First-principles data

1. amorphous HfO2 with 6.7 OH per nm², carrying the product of O-H* + RuCpEt(CO)2 → O-RuEt(CO)2* + CpH, reaction RuEt(CO)2* + H2 → RuH(CO)2* + C2H6, 1.19 nm² slab cell, gas phase at 10 Pa: transition-state theory on r2SCAN+rVV10 (remark: not checked against measurements; one patch of a glass that a learned potential made; the precursor's own reaction is doubtful) log10 of the net rate per site in s⁻¹ at 150 °C, ignoring competing reactions -2.7, log10 of the net rate per site in s⁻¹ at 250 °C, ignoring competing reactions -1.6, log10 of the net rate per site in s⁻¹ at 350 °C, ignoring competing reactions -0.9, log10 of the net rate per site in s⁻¹ at 450 °C, ignoring competing reactions -0.3
2. TiN (100), bare, reaction [C4H9S]* + ZnEt2 → Et* + [C4H9S]ZnEt (ZnEt2 = diethylzinc) at a full inhibitor layer of butanethiol (bound by BuSH → C4H9S* + ½ H2; 5.6 per nm²), 1.78 nm² slab cell, gas phase at 10 Pa: transition-state theory on rev-vdW-DF2//r2SCAN+rVV10 (remark: not checked against measurements; from a constrained structure, not a true saddle; the products lie above the transition state; the reference layer relaxed to a lower form; the top may be a constrained point on the way into the layer; with estimated vibrations) base-10 logarithm of the reactive sticking coefficient, 250 °C -20.9